rhombohedral B6W2Zr [R-3m]
functional: r²SCAN
net moment: 0.00 μB/atom

monoclinic Cu4HfO4 [P2/c]
functional: r²SCAN
net moment: 0.00 μB/atom

orthorhombic GeN6Ti2W [Pna2_1]
functional: r²SCAN
volume: 10.9 Å³/atom

monoclinic MnO5SiY [C2/c]
functional: HSE06
calculated least direct gap: 3.73 eV

YMgRh2IrZn [Cmc21]
functional: r²SCAN
volume: 16.8 Å³/atom

rhombohedral NNbSe [R-3m]
functional: r²SCAN+rVV10
energy of formation: -1.09 eV/atom

orthorhombic HgNa2Sn [Cmcm], temperature: 300
functional: a constant relaxation time in r²SCAN with spin-orbit coupling
Seebeck coefficient without doping at 300 K: 11 μV/K

Mo3Re2C4 [P63/mmc]
functional: r²SCAN
bulk modulus: 382 GPa